[hybrid DFT (HSE06)] MgO (magnesium oxide), Sc-for-Mg substitution, charge 0, spin 1/2, about D4h symmetry, nucleus: O with 5 Mg at 2.02 to 2.11 Å and 1 Sc at 2.21 Å, 2.21 Å from the atom with the most spin, mean of 4 alike: ¹⁷O isotropic hyperfine coupling constant = 1.42 MHz, ¹⁷O dipolar hyperfine coupling T (A∥ = a_iso + 2T) = -4.36 MHz, quadrupolar coupling constant χ of oxygen-17 = -0.75 MHz, asymmetry parameter η = 0.22, atomic spin population (Voronoi partitioning) = 0.040 electrons, l = 1 component of the spin population in the atom's PAW sphere = 0.010 electrons
[hybrid DFT (HSE06)] monoclinic HfO2 (P21/c), La on Hf's site next to interstitial Li, charge +1, spin 1/2, about C1 symmetry, nucleus: O with 3 Hf at 2.03 to 2.13 Å, 2.74 Å from the atom with the most spin: ¹⁷O isotropic hyperfine coupling constant = -4.25 MHz, ¹⁷O dipolar hyperfine coupling T (A∥ = a_iso + 2T) = -4.08 MHz, atomic spin population (Voronoi partitioning) = 0.022 electrons, l = 0 projected spin population in the atom's PAW sphere = 0.001 electrons, l = 1 component of the spin population in the atom's PAW sphere = 0.019 electrons
[PBEsol on HSE06 geometries] theta-alumina (C2/m), defect pair of the H interstitial and a missing O atom, charge 0, spin 1/2, on the O site with 3 Al at a mean 1.79 Å, about Cs symmetry, nucleus: O with 4 Al at 1.80 to 1.99 Å, 1.8 Å from the atom with the most spin, mean of 2 alike (remark: this charge is never the stable one): ¹⁷O isotropic hyperfine coupling constant = -46.5 MHz, ¹⁷O dipolar hyperfine coupling T (A∥ = a_iso + 2T) = -5.14 MHz, quadrupolar coupling constant χ of oxygen-17 = -0.76 MHz, atomic spin population (Voronoi partitioning) = 0.041 electrons
[hybrid DFT (HSE06)] m-zirconia, Co-for-Zr substitution, charge -1, spin 2, about C1 symmetry, nucleus: O with 1 Co at 1.95 Å and 2 Zr at 2.08 to 2.14 Å, 1.95 Å from the atom with the most spin: ¹⁷O isotropic hyperfine coupling constant = -17.3 MHz, ¹⁷O dipolar hyperfine coupling T (A∥ = a_iso + 2T) = 3.63 MHz, quadrupolar coupling constant χ of oxygen-17 = -2.76 MHz, asymmetry parameter η = 0.31, atomic spin population (Voronoi partitioning) = 0.160 electrons, l = 0 projected spin population in the atom's PAW sphere = 0.009 electrons
[hybrid DFT (HSE06)] β-Ga2O3 (C2/m), Fe on Ga's site next to Li on Ga's site, charge -2, spin 5/2, on the Ga site with 6 O at a mean 2.00 Å and the Ga site with 6 O at a mean 2.00 Å, about C1 symmetry, nucleus: O with 1 Ga at 1.79 Å, 1 Fe at 1.86 Å and 1 Li at 2.06 Å, 1.86 Å from the atom with the most spin: ¹⁷O isotropic hyperfine coupling constant = -15.4 MHz, ¹⁷O dipolar hyperfine coupling T (A∥ = a_iso + 2T) = -2.16 MHz, quadrupolar coupling constant χ of oxygen-17 = -4.13 MHz, asymmetry parameter η = 0.37, atomic spin population (Voronoi partitioning) = 0.224 electrons, l = 0 projected spin population in the atom's PAW sphere = 0.010 electrons
[PBEsol on HSE06 geometries] HfZrO4 (HZO) (Pc), defect pair of a Si-for-Hf substitution and a N-for-O substitution, polar orthorhombic phase, Hf and Zr in alternate (001) planes, charge 0, spin 1/2, on the O site with 2 Hf and 1 Zr at a mean 2.11 Å, about C1 symmetry, nucleus: O with 2 Zr at 2.11 to 2.34 Å and 2 Hf at 2.15 to 2.22 Å, 2.9 Å from the atom with the most spin (remark: this charge is never the stable one): ¹⁷O isotropic hyperfine coupling constant = -5.46 MHz, ¹⁷O dipolar hyperfine coupling T (A∥ = a_iso + 2T) = -3.15 MHz, quadrupolar coupling constant χ of oxygen-17 = -1.48 MHz, atomic spin population (Voronoi partitioning) = 0.019 electrons
[DD-PBE0 on HSE06 geometries] A-type lanthanum oxide, defect pair of an Y-for-La substitution and a Si-for-La substitution, charge 0, spin 1/2, about Cs symmetry, nucleus: O with 1 Y at 2.19 Å and 3 La at 2.35 to 2.43 Å, 2.19 Å from the atom with the most spin, mean of 2 alike (remark: this charge is never the stable one): ¹⁷O isotropic hyperfine coupling constant = -4.25 MHz, ¹⁷O dipolar hyperfine coupling T (A∥ = a_iso + 2T) = -4.75 MHz, quadrupolar coupling constant χ of oxygen-17 = 0.83 MHz, atomic spin population (Voronoi partitioning) = 0.077 electrons
[DD-PBE0 on HSE06 geometries] cubic Y2O3 (Ia-3), Ge on Y's site next to a vacancy of O, charge -2, spin 1/2, on the Y site with 6 O at a mean 2.28 Å, about C1 symmetry, nucleus: O with 4 Y at 2.27 to 2.36 Å, 3.7 Å from the atom with the most spin: ¹⁷O isotropic hyperfine coupling constant = -8.32 MHz, ¹⁷O dipolar hyperfine coupling T (A∥ = a_iso + 2T) = -2.68 MHz, quadrupolar coupling constant χ of oxygen-17 = 0.78 MHz, atomic spin population (Voronoi partitioning) = 0.034 electrons